Ga2Al2PSb3 (Cm) by DFT-r2SCAN -> lattice constant a 7.318 Å, cell length b 4.227 Å, lattice parameter c 13.98 Å, ρ 4.529 g/cc, average distance from each atom to its closest neighbor 2.552 Å, average distance from P to its 4 nearest neighbors 2.494 Å
Ca₂GeSiN₄ (I-4), Ga_Si, 1 in 4 by DFT-r2SCAN -> lattice constant a 5.386 Å, lattice parameter c 7.041 Å, average distance from the dopant site to its 4 nearest neighbors 1.927 Å, atomic volume change ΔΩ/Ω0 1.459 %